Calculations on the initial uptake of tetrakis(dimethylamido)hafnium after the inhibitor trimethylamine (100 Pa; a full layer wherever it stays) on Ru(0001) (clean) vs. a-HfO2 (6.7 OH nm⁻²) (P_prec = 10 Pa) with transition-state theory on optB88-vdW//r²SCAN+rVV10 (no better than guessing on published processes) (remark: r2SCAN+rVV10 missed its lab check on sticking probabilities; first steps on ideal surfaces, not a film's selectivity; one patch of a glass that a learned potential made; this approach missed its lab check on selectivity; uptake on Ru(0001) may be too high) yield a log10(R_Ru(0001)/R_HfO2) for uptake at 150 °C of -15.1, a log10(R_Ru(0001)/R_HfO2) for uptake at 250 °C of -14.2 and a log10(R_Ru(0001)/R_HfO2) for uptake at 350 °C of -13.6.